Ba2SrTi3O9 (space group Pmm2) / rigid-ion Morse (force field) (remark: doubtful; without LO-TO splitting) / highest zone-center phonon frequency: 698 cm-1